Computed values

- ordered Mg0.5Zn0.5F2 [No. 65]: SevenNet-0 (machine-learned potential) G_Hill 39.05 GPa, VRH Young's modulus 102.8 GPa
- InGaS3 [No. 8], (010) facet, 3.8 Å thick film: HSE06@PBE ionization potential 6.93 eV
- β-InSe [P63/mmc]: DFT-LDA atomic volume 28.1 A^3/atom
- ordered InP0.5As0.5 [No. 160], (11-20) facet, 4.2 Å thick film: DFT-LDA (remark: doubtful: it includes the strain energy of another functional's geometry) surface energy per unit area 0.61 J m-2
- ordered Sn0.25Si0.75 [No. 156], substitutional phosphorus impurity at the tin site (P_Sn), substituted fraction x = 1/9: PBE0 largest atomic spin magnetic moment 0.062 Bohr magnetons
- ordered MoS1.75Se0.25 [No. 156], substitutional rhenium impurity at the molybdenum site (Re_Mo) (site 3 of 4), substituted fraction x = 1/16: optB88-vdW (remark: doubtful: it includes the strain energy of another functional's geometry) substitution energy E_sub 1.71 eV
- ordered Sn0.25Ge0.25Si0.5O2 [No. 1]: MACE-MPA-0+D3(BJ) (machine-learned potential) (remark: doubtful: the cell and its end members may not have kept one structure) E_mix (ref. GeSiO4 and SnSiO4, both Pc) 1.348 meV atom⁻¹
- AlB3N4 [Pm], neutral B vacancy (site 3 of 3), 32-atom cell: rev-vdW-DF2 mean outward NN displacement Δr around the defect 0.237 Å, largest atomic shift in the host crystal 0.539 Å